Computed values

Al(CH$_3$)$_2$ on Al/Rh-terminated RhAl(110) with 7.9 preadsorbed CH$_3$ per nm², simulation cell of 1.01 nm² in the surface plane by RPBE//rev-vdW-DF2 (remark: the same calculation in rev-vdW-DF2 missed its lab check on clean surfaces) => ΔE$_f$ (vs. Al(s), CH$_4$(g), H$_2$(g)) 2.55 eV, E$_{ads}$ − E$_{ads}$(clean surface), positive if weaker 1.93 eV
a single Co adatom on monolayer WSe2 under 1.5% of biaxial tension by r2SCAN+rVV10 (remark: this method missed its lab check on metal adatoms; one such structure, met by chance) => E$_{ads}$ relative to the isolated atom, incorporated or surface-restructured configuration -1.923 eV
amorphous ternary oxide containing indium and zinc in a mole ratio of 2 to 1, Zn atom (bonded to 4 O at 1.93 to 2.05 Å), quenched, defect-free, sample ID 4 by HSE06 on r2SCAN geometries (remark: such values missed their lab check; a learned potential made the glass) => QCC C_Q for Zn-67 21.4 MHz
bilayer of MoSiGeN4 (N-Ge-N-Mo-N-Si-N from the bottom) on MoSiGeN4 (N-Si-N-Mo-N-Ge-N from the bottom) sliding from AbBcBbA BcCaCcB to AbBcBbA CaAbAaC stacking, site letters run upward through the stack, cations lowercase and anions uppercase by rev-vdW-DF2 (remark: the same calculation in r2SCAN+rVV10 missed its lab check) => Frenkel–Kontorova width of a shear-type domain wall 7.00 nm
Zn-Si co-doped wurtzite GaN with 16.7% Zn and 16.7% Si on the cation sites, (0001) epitaxial film, biaxial strain of +2%, alloy modelled by one Ga$_{32}$Zn$_8$Si$_8$N$_{48}$ SQS, spatially uniform P reversal passing through hexagonal BN-like layers by LDA (remark: not checked against measurements) => barrier height for polarization switching 466.8 meV per formula unit, energy of the switched state relative to the initial state, with the dopant sites unchanged 1.5 meV per formula unit, ½ΔP on switching, c-axis component 132.0 μC/cm²
bixbyite In$_2$O$_3$ (Ia-3), F$_{i}$-Zr$_{In}$ associate, charge +1, spin 1/2, on the In site with 6 O at a mean 2.19 Å, about C1 symmetry, nucleus: In with 6 O at 2.11 to 2.33 Å, 2.33 Å from the atom with the most spin by PBEsol on HSE06 geometries (remark: a lower, rearranged state exists) => ¹¹⁵In nuclear quadrupole coupling constant 139 MHz, atomic spin population (Voronoi partitioning) -0.003 electrons
diamond cubic Si, N$_{i}$, q = -1, n$_{def}$ = 1 × 10²⁰ cm⁻³, no scattering by free carriers by r2SCAN + T-matrix and Boltzmann transport (remark: this method missed its lab check on dopants that give free carriers; rough, as an atom is too loosely held to be harmonic; its structure depends on the supercell's size) => mean phonon-defect scattering rate at 1 THz (force-constant perturbation only) 0.030 ns⁻¹, mean phonon-defect scattering rate at 1.5 THz (force-constant perturbation only) 0.32 ns⁻¹, mean phonon-defect scattering rate at 2 THz (force-constant perturbation only) 81 ns⁻¹, mean phonon-defect scattering rate at 3 THz (force-constant perturbation only) 18 ns⁻¹, mean phonon-defect scattering rate at 4 THz (force-constant perturbation only) 91 ns⁻¹, mean phonon-defect scattering rate at 6 THz (force-constant perturbation only) 44 ns⁻¹
HfO$_2$ (amorphous, 6.7 surface OH per nm²), Cl atom (in C2H6ClSi; bonded to Si; accepting an H bond from O) of reacted SiMe2Cl2 (split into C2H6ClSi (on O) and Cl (on Hf)), adsorbate coverage of 0.84 per nm² by PBEsol ΔSCF on r2SCAN+rVV10 geometries (remark: not checked against measurements; one small patch, and a learned potential made the glass; other products may be lower) => core-level Cl 2p3/2 binding-energy shift (relative to Cl bonded to Si in gaseous SiMe2Cl2) -1.57 eV
thermal ALD of NiAl on Al-terminated NiAl(100) from Ni(iPr-dad)2, then AlCl3, then H2, doses: 10 Pa for 2 s then 100 Pa for 10 s then 100 Pa for 10 s, with 5 s purges, iPr-dad: 1,4-diisopropyl-1,4-diazabutadiene by a mean-field microkinetic model on optB88-vdW//rev-vdW-DF2 (worse than guessing on published processes) (remark: this model missed its lab check; the model has no sink for the precursor's carbon, so any that stays limits growth; no growth of NiAl, with solid AlN favoured; that may be false, as this functional puts deposition too far uphill) => net areal density of Al atoms added per cycle at 100 °C 0.00 atoms/nm², net areal density of Ni atoms added per cycle at 100 °C 0.00 atoms/nm²
the aqueous cleavage of the Zr-O bond of Zr(OH)3-OZr(OH)3 (a cluster model of ZrO2) by two HF, 3 further explicit waters, etchant at 1 mol/L, its parts already together, an alternative to the lowest path found, a path on which the metal first binds the new group by PBE0-D3(BJ)/SMD//B3LYP-D4 (remark: this method missed its lab check; the metal has fewer neighbors than in many solids, so may react far more easily than its film; the metal may hold too few waters; ωB97M-V's barriers on metals are below measured ones; forms with a further bridge, which can be much lower, were left out) => Gibbs free energy barrier at 25 °C (largest rise from the reactants or any preceding minimum) 48.1 kJ/mol
TiC (Fm-3m), S interstitial migration, S_C at rest (C ejected), p(S$_2$) = 1 bar, infinite dilution, compound formation suppressed by RPBE + harmonic transition-state theory on rescaled r2SCAN geometries and vibrations (remark: not checked against measurements; the lowest interstitial has a host atom off its site, which may take a high barrier to reach; in the undisturbed crystal it would dissolve less, bind to vacancies much more strongly and perhaps move faster; a lower path may have been missed; reaching this path from the most stable site may cost more) => log₁₀[Φ/(atoms m⁻¹ s⁻¹)] at 100 °C -90.4, log₁₀[Φ/(atoms m⁻¹ s⁻¹)] at 400 °C -42.4, log₁₀[Φ/(atoms m⁻¹ s⁻¹)] at 800 °C -20.0
CH2 adsorbed on Rh(111) precovered with 1.9 acac per nm², 1.57 nm² cell, acac: acetylacetonate by rev-vdW-DF2 (remark: this method missed its lab check on clean surfaces; the clean surface's cell may differ in width) => E$_{ads}$ − E$_{ads}$(clean surface), positive if weaker 0.12 eV
Br-substituted In$_2$O$_3$ (Ia-3, 1.04% of O atoms replaced, dopant density 4.8×10²⁰ cm⁻³), without spin-orbit coupling, periodic arrangement of neutral dopant atoms, undoped bulk r2SCAN cell dimensions by TASK on r2SCAN geometries (remark: not checked against measurements) => valence-band shift ΔE$_v$ relative to the undoped crystal, aligned at the host cores -0.014 eV, fraction of spectral weight preserved at the valence band edge 97 %, fraction of the valence band edge state on bromine 1.2 %, ΔE$_{CBM}$ (doped minus undoped, host cores aligned) -0.034 eV, retained spectral weight at the conduction band minimum (CBM) 99 %, proportion of the CBM wavefunction residing on Br 0.5 %
unmodified RuAl (110) surface, ordered monolayer of the sulfonic acid C12H26O3S (R-SO3H → RSO3* + ½ H2, R = dodecyl), 3.99 molecules/nm², 1 per cell by r2SCAN+rVV10 on rev-vdW-DF2 geometries (remark: not checked against measurements; r2SCAN+rVV10's magnetism here may be an artefact) => reaction energy per molecule relative to the uncoated surface and gas-phase molecules (negative = favorable) -2.65 eV, work function of the bare surface 4.81 eV
Al(CH3)2Cl2 adsorbed on Al/Cu-terminated η2-CuAl(001) (axes b < c < a) by optB88-vdW//rev-vdW-DF2 (remark: the same calculation in rev-vdW-DF2 missed its lab check; some starts fell apart, so it may be short-lived) => E$_f$ (vs. Al(s), CH$_4$(g), HCl(g), H$_2$(g)) -3.49 eV
amorphous phase of In-Ga-Zn-O with 1:1:4 cation stoichiometry, O atom (bonded to 4 Zn; 3.84 Å from the defect) at an O vacancy with one H 2.1 Å away (charge -1; as H on metal; the missing O was bonded to 1 Ga and 2 Zn; the metals nearest to the vacant site are Ga at 1.5 Å, Zn at 1.6 Å, Zn at 1.9 Å, Ga at 3.3 Å and Zn at 3.4 Å) by HSE06 on r2SCAN geometries (remark: such values missed their lab check; a learned potential made the glass; it may ionize in a larger cell; metals trap two of the electrons, and in HSE06 such forms are almost never as stable as charge +1) => ¹⁷O NMR quadrupolar coupling parameter C_Q -1.39 MHz
amorphous InGaZnO$_4$ cooled from the melt at 270 K/ps, O atom (bonded to 1 In and 3 Zn; 3.48 Å from the defect) at two interstitial H from a split H2 (charge 0; as one H on metal and a hydroxyl; the metals nearest to either H are Zn at 1.7 Å, In at 2.1 Å, Zn at 2.5 Å, Zn at 2.5 Å and In at 2.7 Å) by LAK on r2SCAN geometries (remark: such values missed their lab check; a learned potential made the glass) => ¹⁷O NMR quadrupolar coupling parameter C_Q 1.41 MHz
amorphous phase of In-Ga-Zn-O with 4:1:1 cation stoichiometry, In atom (bonded to 5 O; 3.44 Å from the defect) at an O vacancy with one H 3.7 Å away (charge -1; as H on metal; the missing O was bonded to 4 In; the metals nearest to the vacant site are Ga at 1.7 Å, In at 1.7 Å, In at 1.8 Å, In at 3.2 Å and Zn at 3.6 Å) by HSE06 on r2SCAN geometries (remark: such values missed their lab check, which had only other elements; a learned potential made the glass; it may ionize in a larger cell; metals trap two of the electrons, and in HSE06 such forms are almost never as stable as charge +1) => ¹¹⁵In quadrupolar coupling constant C_Q 176 MHz
the gas-phase dissociation Al(OH)(Me-amd)2 → Al(OH)(Me-amd) + Me-amd, Me-amd: N,N'-dimethylacetamidinato by B2GP-PLYP-D3(BJ)//ωB97X-D3(BJ) (remark: not checked against measurements) => D_0 4.86 eV
protonolysis reaction Ga(CH$_3$)I$_2$(g) + HI(g) → GaI$_3$(g) + CH$_4$(g) by transition-state theory with Eckart tunneling on CCSD(T)//ωB97X-D3(BJ) (remark: the same calculation in ωB97M-V missed its lab check on rates; its basis overbinds saddles with such heavy atoms, so the barrier is probably too low) => log₁₀ of the rate coefficient in cm³ molecule⁻¹ s⁻¹ at 100 °C in the high-pressure limit -21.1, log₁₀ of the rate coefficient in cm³ molecule⁻¹ s⁻¹ at 200 °C in the high-pressure limit -19.7, log₁₀ of the rate coefficient in cm³ molecule⁻¹ s⁻¹ at 300 °C in the high-pressure limit -18.7, log₁₀ of the rate coefficient in cm³ molecule⁻¹ s⁻¹ at 400 °C in the high-pressure limit -17.9
the aqueous cleavage of the In-N bond of In(OH)F(H2O)-NHIn(OH)2(H2O) (a cluster model of InN) by HF, 3 further explicit waters, etchant at 1 mol/L, a path on which the metal first binds the new group by ωB97M-V/C-PCM//B3LYP-D4 (remark: this method missed its lab check; the metal has fewer neighbors than in many solids, so may react far more easily than its film; the metal may hold too few waters; ωB97M-V's barriers on metals are below measured ones; forms with a further bridge, which can be much lower, were left out) => Gibbs free energy barrier at 25 °C (largest rise from the reactants or any preceding minimum) 71.7 kJ/mol, log10 of the reaction rate per bond in 1/s from the Eyring equation at 25 °C with 1 M etchant 0.2
Mo at the coincidence interface of Ir(111) with Ti-terminated TiN(111), one solute atom per 1.02 nm², matched at 16:13 surface cells, rotated by 13.9°, TiN strained by 0.8% and 0.8% by r2SCAN (remark: not checked against measurements; an idealized interface, with no sites tried inside the TiN) => lowest segregation energy, referenced to a substitutional site in bulk Ir (negative values favour segregation) 0.21 eV
WCl$_5$ adsorption complex on clean Pd(111), molecularly adsorbed at 0.95 per nm² by rev-vdW-DF2 => shortest adsorbate–surface W–Pd distance 2.63 Å
the reaction Cu(P(CH3)3)(Cp)* → Cu(Cp)* + P(CH3)3* on Al-terminated θ-CuAl2(001) precovered with 6.6 CH3 per nm², 1.83 nm² cell by RPBE//rev-vdW-DF2 (remark: the surface itself rearranges; the layer rearranges into a higher form than its reference, and a lower one may exist) => E$_{TS}$ relative to the gas-phase reactant 2.79 eV